Calculated properties

formula	space group	case	method	remark	isotropic ⁶⁷Zn hyperfine coupling a [MHz]	axial ⁶⁷Zn hyperfine coupling b (A∥ = a + 2b) [MHz]
diamond cubic Si	Fd-3m	Ge on Si's site next to Zn on Si's site, charge -1, spin 1/2, about Cs symmetry, nucleus: Zn with 3 Si at 2.35 Å and 1 Ge at 2.55 Å, part of the defect, 2.55 Å from the atom with the most spin	HSE06	sensitive to the k-mesh; the isotropic part lacks core polarization	-11.0	9.70
InGaZnO4	P2/m	vacancy of Ga next to a vacancy of O, Ga and Zn ordered in rows, charge 0, spin 1/2, on the O site with 2 Ga and 2 Zn at a mean 1.99 Å, about C1 symmetry, nucleus: Zn with 4 O at 1.91 to 2.00 Å, 2.34 Å from the atom with the most spin	PBEsol on HSE06 geometries	the isotropic part lacks core polarization	-18.8	5.35
ZnO	-	V(Zn)-In(Zn) associate, charge +1, spin 1, about Cs symmetry, nucleus: Zn with 4 O at 1.93 to 2.02 Å, 2.02 Å from the atom with the most spin, mean of 2 alike	r2SCAN on HSE06 geometries	the isotropic part lacks core polarization	-9.96	1.28